Simulation summary

TaRhCo2 in P4/mmm, +1.5% biaxial strain in the (100) plane by r2SCAN+rVV10 => calculated bandgap 0.00 eV
C2Hf5N3 in C2/m, no. 12 by LDA (VWN) => calculated bandgap 0.00 eV
rock-salt NaCl in Fm-3m, at 1 GPa by DFT-PBE => calculated bandgap 5.18 eV [measured: NaCl (NaCl structure, Fm-3m) at ambient pressure: band gap = 8.5 eV (approximate value)]
In3AlO6 in R3, +0.5% biaxial strain in the (11-20) plane by revTPSS => calculated bandgap 1.77 eV
ordered Sn0.5Si0.5O2 in Cmmm, no. 65, +2.4% biaxial strain in the (010) plane, other dimensions held by DFT-PBEsol => calculated bandgap 1.51 eV
ordered GaTe0.25Se0.25S0.5, nanosheet, +4% biaxial strain in its plane by PBE0@PBE => calculated bandgap 2.56 eV
indium bismuth sulfide InBiS2 in P-6m2, no. 187 by DFT-HSE06 => calculated bandgap 0.00 eV
α-elemental mercury by optB88-vdW (remark: doubtful: it relaxed to a cell whose proportions differ from the given one's by over 8%) => calculated bandgap 0.00 eV [measured: band gap = 0 eV (solid, a metal, no gap)]